{"formula": "single W adatom on Cu(111) with In in a quarter of its top layer", "xc": "r2SCAN+rVV10", "remark": "not checked against measurements; the adatom is metastable, as it's lower once it enters or rearranges the surface; functionals disagree on its spin; the added element's arrangement is assumed", "minimum activation energy for surface diffusion by hopping [eV]": 0.628, "surface exchange barrier [eV]": 0.796}
{"formula": "a single Cu adatom on W(211)", "xc": "r2SCAN+rVV10", "remark": "this method missed its lab check on barriers; the program warned about an electronic state; the slab's magnetism may be an artefact", "minimum activation energy for surface diffusion by hopping [eV]": 0.368, "ΔE_hop, second easiest direction [eV]": 0.936}
{"formula": "single Cu adatom on Ru(0001) with W in a quarter of its top layer", "xc": "r2SCAN+rVV10", "remark": "not checked against measurements; the added element's arrangement is assumed", "minimum activation energy for surface diffusion by hopping [eV]": 0.159}
{"formula": "single Mn adatom on clean AlN(101̄0)", "xc": "HSE06//r2SCAN+rVV10", "remark": "the same calculation in r2SCAN+rVV10 missed its lab check on barriers", "minimum activation energy for surface diffusion by hopping [eV]": 0.391, "ΔE_hop, second easiest direction [eV]": 1.200}
{"formula": "single B adatom on the Ir(111) surface", "xc": "r2SCAN+rVV10", "remark": "this method missed its lab check on barriers", "minimum activation energy for surface diffusion by hopping [eV]": 0.597}
{"formula": "a single Ru adatom on bare β-Mo2N(001)", "xc": "rev-vdW-DF2", "remark": "the same calculation in r2SCAN+rVV10 missed its lab check on barriers", "minimum activation energy for surface diffusion by hopping [eV]": 0.856}
{"formula": "single Hf adatom on the Ta(110) surface", "xc": "r2SCAN+rVV10", "remark": "this method missed its lab check on barriers", "minimum activation energy for surface diffusion by hopping [eV]": 0.366}
{"formula": "single Si atom adsorbed on the pristine β-Si₃N₄(0001) surface", "xc": "HSE06//r2SCAN+rVV10", "remark": "the same calculation in r2SCAN+rVV10 missed its lab check on barriers; the adatom is metastable, as it's lower once it enters or rearranges the surface; it may sink or react before it hops; the surface is metastable, as it has a lower form", "minimum activation energy for surface diffusion by hopping [eV]": 1.340}
{"formula": "single Pt adatom on clean GaN(101̄0)", "xc": "r2SCAN+rVV10", "remark": "this method missed its lab check on barriers", "minimum activation energy for surface diffusion by hopping [eV]": 0.868, "ΔE_hop, second easiest direction [eV]": 1.481}
{"formula": "single adsorbed Rh atom on Rh(111) surface-alloyed with Sb to 25% of the top layer", "xc": "r2SCAN+rVV10", "remark": "not checked against measurements; the slab's magnetism may be an artefact; the added element's arrangement is assumed", "minimum activation energy for surface diffusion by hopping [eV]": 0.149}
{"formula": "single Mo adatom on the Ag(111) surface", "xc": "r2SCAN+rVV10", "remark": "this method missed its lab check on barriers", "minimum activation energy for surface diffusion by hopping [eV]": 0.035}
{"formula": "a single Co adatom on one layer of pseudomorphic Cu on Co(0001)", "xc": "r2SCAN+rVV10", "remark": "not checked against measurements; the added element's arrangement is assumed", "minimum activation energy for surface diffusion by hopping [eV]": 0.017}
{"formula": "isolated Al adatom on Al(100)", "xc": "DFT (PBEsol)", "remark": "the same calculation in r2SCAN+rVV10 missed its lab check on barriers", "minimum activation energy for surface diffusion by hopping [eV]": 0.610, "surface exchange barrier [eV]": 0.171}
{"formula": "single Cu adatom on Mo(110) with Ta in a quarter of its top layer", "xc": "RPBE", "remark": "not checked against measurements; the added element's arrangement is assumed", "minimum activation energy for surface diffusion by hopping [eV]": 0.317}
{"formula": "a single Ag adatom on bare TiN(111), ending in Ti", "xc": "RPBE", "remark": "the same calculation in r2SCAN+rVV10 missed its lab check on barriers; the program warned about an electronic state; the slab's magnetism may be an artefact", "minimum activation energy for surface diffusion by hopping [eV]": 0.064}
{"formula": "a single Ru adatom on Pd(100)", "xc": "r2SCAN+rVV10", "remark": "this method missed its lab check on barriers; the slab's magnetism may be an artefact", "minimum activation energy for surface diffusion by hopping [eV]": 1.143, "surface exchange barrier [eV]": 0.735}